Simulation summary

Crystal; Symmetry; Method; net magnetization [μ_B/atom]
BiF5; I4/m; r2SCAN+rVV10; 0.00
OSiYb3; Pnma; r2SCAN+rVV10; 0.00
Ba2Bi; I4/mmm; DFT-r2SCAN; 0.00
H2LiPt; P4/mmm; DFT-r2SCAN; 0.00